Calculated properties

Within LAK on r2SCAN geometries, a Ga atom (bonded to 4 O at 1.82 to 1.87 Å) (the 3rd highest in coupling of 3 such) in amorphous InGaZnO4 of low density (5.24 g/cm³) (defect-free, quenched sample 4) (remark: such values missed their lab check; a learned potential made the glass) is found to have a quadrupole coupling C_Q of ⁷¹Ga of 12.7 MHz.